DFT results

We ran HISS on the tetragonal AlMn(101) surface (P4/mmm, no. 123) (10.7 Å film) and found that its calculated VBM–CBM gap is 0.00 eV.

When the hexagonal In6Ag3Ba2(10-10) surface (P-62m, no. 189) (7.4 Å film) is calculated with HISS, the calculated VBM–CBM gap is 0.00 eV.

We ran HSE on hexagonal Hf2Si (P-62m, no. 189) and found that its calculated VBM–CBM gap is 0.00 eV.

When Li4SO3H4 (Pm) is calculated with HSE, the calculated VBM–CBM gap is 5.18 eV.

When the monoclinic Ga3PAs2(100) surface (C2, no. 5) (5.9 Å film) is calculated with r²SCAN, the calculated VBM–CBM gap is 0.52 eV.

When the orthorhombic In2NiCa(001) surface (Cmcm, no. 63) (3.8 Å film) is calculated with r2SCAN+rVV10, the calculated VBM–CBM gap is 0.00 eV.

We ran SCAN+rVV10 on tetragonal GaCa5 (P4/mmm, no. 123) and found that its calculated VBM–CBM gap is 0.00 eV.

When triclinic Sn4CdZn3As6Sb2 (P1, no. 1) is calculated with HSE, the calculated VBM–CBM gap is 0.39 eV.

When orthorhombic Zr8C5N (Immm, no. 71) is calculated with GGA-PBEsol, the calculated VBM–CBM gap is 0.00 eV.

When orthorhombic ordered Mg0.5Zn0.5Se (Pna21, no. 33) is calculated with r²SCAN, the calculated VBM–CBM gap is 2.66 eV.

We ran r²SCAN on monoclinic Ca4Zn2N2BiSb (Pm, no. 6) and found that its calculated VBM–CBM gap is 0.33 eV.

When monoclinic In2ZnPd8 (C2/m, no. 12) is calculated with TM, the calculated VBM–CBM gap is 0.00 eV.

We ran LDA on Bi4SeS2Te3 (Pm) and found that its calculated VBM–CBM gap is 0.25 eV.

We ran HSE on the (11-20) surface of TaGe2 (P6222) (6.6 Å film) and found that its calculated VBM–CBM gap is 0.00 eV. In the lab, bulk TaGe2 (C40, P6222) shows a band gap of 0 eV (a metal, no gap).

When the tetragonal NiMo4Ta5(110) surface (P4/mmm, no. 123) (9.0 Å film) is calculated with HSE, the calculated VBM–CBM gap is 0.00 eV.

When the (010) surface of Sc5AsSe5 (C2/m) (8.1 Å film) is calculated with r²SCAN, the calculated VBM–CBM gap is 0.00 eV.

When the rhombohedral GaTi2C(11-20) surface (R-3m, no. 166) (6.1 Å film) is calculated with HSE, the calculated VBM–CBM gap is 0.00 eV.

When the monoclinic AgCoY4(110) surface (C2/c, no. 15) (13.5 Å film) is calculated with rMS-RPBEl, the calculated VBM–CBM gap is 0.00 eV.

When the tetragonal InPt8(001) surface (I4/mmm, no. 139) (7.9 Å film) is calculated with HSE, the calculated VBM–CBM gap is 0.00 eV.

When the (001) surface of Cs2IrOCl5 (Cmcm) (4.3 Å film) is calculated with r²SCAN, the calculated VBM–CBM gap is 1.37 eV.

When a (110) film of Zn2TiMg (about 9 Å thick, with Cd for the outermost Mg) is calculated with HISS, the calculated VBM–CBM gap is 0.00 eV.

When the orthorhombic AlInAsSb(100) surface (Pmmn, no. 59) (12.5 Å film) is calculated with HISS, the calculated VBM–CBM gap is 0.00 eV.

When the tetragonal Ni2RhFe(100) surface (I4/mmm, no. 139) (5.3 Å film) is calculated with HSE12s, the calculated VBM–CBM gap is 0.00 eV.

We ran HSE on the orthorhombic SnGeSSe(100) surface (Pmmn, no. 59) (6.0 Å film) and found that its calculated VBM–CBM gap is 0.00 eV.